Simulation summary

Q: What does r2SCAN ΔSCF on r2SCAN+rVV10 geometries give for an Al atom (in CH4Al; bonded to H and C, and to 2 O of the surface) of the adsorbed product of the step O-AlMe(OiPr)* → O-AlHMe* + Me2C=O (earlier: AlMe2(OiPr) monomer binds at O-H and loses Me as CH4) on α-cristobalite SiO2(101) with 4.9 single silanols per nm² (coverage 0.61 per nm²) (remark: not checked against measurements; the product may have lower forms)?
A: The Al 2p3/2 core-electron binding energy shift (ΔCEBE) from Al attached to O and 2 C in gaseous (CH3)2AlOCH(CH3)2 is -0.11 eV, the initial-state part of the Al 2p3/2 shift (relative to Al bonded to O and 2 C in gaseous AlMe2(OiPr)) is 0.53 eV and the core-hole screening contribution to the Al 2p3/2 shift relative to Al bonded to O and 2 C in gaseous dimethylaluminium isopropoxide is -0.64 eV.

Q: What does HISS give for the (H_i + O_i) complex in monoclinic hafnium oxide (net spin 1 μB at charge +2 and 0 μB at charge +1, in a metastable form at charge +2) (remark: the pair isn't bound at some charges; one charge is only metastable)?
A: The mass-weighted lattice relaxation ΔQ between the +2 and +1 charge states is 3.57 amu^½ Å and the peak atomic displacement for the +2/+1 charge-state pair is 0.16 angstrom.